| Formula | Case | Theory | Remark | Result |
|---|---|---|---|---|
| InAlP2:Be (P-4m2, [Be] = 3.4×10²⁰ cm⁻³, 3.12% of Al sites) | ordered alloy, neutral dopants in a periodic supercell, undoped r2SCAN lattice parameters, without SOC | DFT-r2SCAN | not checked against measurements | carrier group velocity at the Fermi surface divided by that of the pristine host band, corrected for the array's zone folding 1; band-unfolding weight on the Fermi surface 94 %; Be character of the band at the Fermi surface 0.4 %; projected weight of the undoped band on the atom to be replaced, at the Fermi surface 0.2 % |
| SiGe (F-43m) with Zn on 3.12% of the Si sites (7.3×10²⁰ cm⁻³) | ordered alloy, periodic array of neutral dopants, at the undoped r2SCAN lattice, no spin-orbit coupling | LAK on r2SCAN geometries | not checked against measurements; the band is ill-defined at some k-points; the mass is rough, as the band is strongly mixed | carrier group velocity at the Fermi surface divided by that of the pristine host band, corrected for the array's zone folding 0.94 |